Computed values

clean Cu(111) surface versus an a-SiO₂ surface with 4.1 OH groups per nm², initial uptake of bis(tert-butylimido)bis(dimethylamido)molybdenum with no inhibitor, precursor at 10 Pa / transition-state theory on optB88-vdW//r2SCAN+rVV10 (no better than guessing on published processes) (remark: r2SCAN+rVV10 missed its lab check on sticking probabilities; first steps on ideal surfaces, not a film's selectivity; one patch of a glass that a learned potential made; the slab has a lower form; this approach missed its lab check on selectivity; uptake on SiO2 may be too high) / log10 of the ratio of the uptake rate on Cu(111) to that on SiO₂ at 150 °C: -1.5